Simulation summary

[HSE06] V3Co (Pm-3n, no. 223), r2SCAN structure: ballistic conductance per area (across the (001) plane) = 0.436 ×10¹⁵ S/m², ballistic conductance per area (across the (110) plane) = 0.464 ×10¹⁵ S/m², ballistic conductance per area (across the (111) plane) = 0.480 ×10¹⁵ S/m²
[PBEsol] LuCu2Si2 (I4/mmm, no. 139), r2SCAN structure: ballistic conductance per area (across the (001) plane) = 0.430 ×10¹⁵ S/m², ballistic conductance per area (across the (100) plane) = 0.440 ×10¹⁵ S/m², ballistic conductance per area (across the (110) plane) = 0.423 ×10¹⁵ S/m², ballistic conductance per area (across the (101) plane) = 0.443 ×10¹⁵ S/m², ballistic conductance per area (across the (111) plane) = 0.424 ×10¹⁵ S/m²
[HSE06] LaOs2 (P63/mmc), r2SCAN structure: ballistic conductance per area (across the (0001) plane) = 0.433 ×10¹⁵ S/m², ballistic conductance per area (across the (10-10) plane) = 0.565 ×10¹⁵ S/m², ballistic conductance per area (across the (11-20) plane) = 0.571 ×10¹⁵ S/m², ballistic conductance per area (across the (10-11) plane) = 0.560 ×10¹⁵ S/m²
[r2SCAN + spin-orbit coupling] YRhB4 (Pbam, no. 55), r2SCAN structure, axes c < a < b: ballistic conductance per area (across the (111) plane) = 0.260 ×10¹⁵ S/m²
[HSE06] Rh5Ga2As (Pbam), r2SCAN structure, axes c < a < b: ballistic conductance per area (across the (001) plane) = 0.463 ×10¹⁵ S/m², ballistic conductance per area (across the (100) plane) = 0.396 ×10¹⁵ S/m², ballistic conductance per area (across the (010) plane) = 0.353 ×10¹⁵ S/m², ballistic conductance per area (across the (110) plane) = 0.380 ×10¹⁵ S/m², ballistic conductance per area (across the (101) plane) = 0.434 ×10¹⁵ S/m², ballistic conductance per area (across the (011) plane) = 0.449 ×10¹⁵ S/m²
[PBEsol] Y3Cu4Sn4 (Immm, no. 71), r2SCAN structure, axes a < b < c: ballistic conductance per area (across the (001) plane) = 0.175 ×10¹⁵ S/m², ballistic conductance per area (across the (100) plane) = 0.270 ×10¹⁵ S/m², ballistic conductance per area (across the (010) plane) = 0.201 ×10¹⁵ S/m², ballistic conductance per area (across the (110) plane) = 0.269 ×10¹⁵ S/m², ballistic conductance per area (across the (101) plane) = 0.266 ×10¹⁵ S/m², ballistic conductance per area (across the (011) plane) = 0.204 ×10¹⁵ S/m²
[PBEsol] Zr5CuBi3 (P6_3/mcm, no. 193), r2SCAN structure: ballistic conductance per area (across the (0001) plane) = 0.463 ×10¹⁵ S/m², ballistic conductance per area (across the (10-10) plane) = 0.193 ×10¹⁵ S/m², ballistic conductance per area (across the (11-20) plane) = 0.199 ×10¹⁵ S/m², ballistic conductance per area (across the (10-11) plane) = 0.396 ×10¹⁵ S/m²
[TASK] LiAg2Ge (Fm-3m, no. 225) (remark: not checked against measurements): ballistic conductance per area (across the (001) plane) = 0.648 ×10¹⁵ S/m², ballistic conductance per area (across the (110) plane) = 0.639 ×10¹⁵ S/m², ballistic conductance per area (across the (111) plane) = 0.647 ×10¹⁵ S/m², ballistic conductance per area (mean over all planes) = 0.643 ×10¹⁵ S/m²
[r2SCAN + spin-orbit coupling] CaIrSn2 (Cmcm, no. 63), r2SCAN structure, axes a < c < b: ballistic conductance per area (across the (111) plane) = 0.402 ×10¹⁵ S/m²
[LAK] LaMgCu2 (P6_3/mmc, no. 194), r2SCAN structure: ballistic conductance per area (across the (0001) plane) = 0.359 ×10¹⁵ S/m², ballistic conductance per area (across the (10-10) plane) = 0.640 ×10¹⁵ S/m², ballistic conductance per area (across the (11-20) plane) = 0.645 ×10¹⁵ S/m², ballistic conductance per area (across the (10-11) plane) = 0.615 ×10¹⁵ S/m²
[PBEsol] Ta5As4 (I4/m, no. 87), r2SCAN structure: ballistic conductance per area (across the (001) plane) = 0.332 ×10¹⁵ S/m², ballistic conductance per area (across the (100) plane) = 0.217 ×10¹⁵ S/m², ballistic conductance per area (across the (110) plane) = 0.215 ×10¹⁵ S/m², ballistic conductance per area (across the (101) plane) = 0.322 ×10¹⁵ S/m², ballistic conductance per area (across the (111) plane) = 0.313 ×10¹⁵ S/m²
[r2SCAN] Heusler MgNi2Sn, r2SCAN structure: ballistic conductance per area (across the (001) plane) = 0.903 ×10¹⁵ S/m², ballistic conductance per area (across the (110) plane) = 0.912 ×10¹⁵ S/m², ballistic conductance per area (across the (111) plane) = 0.933 ×10¹⁵ S/m²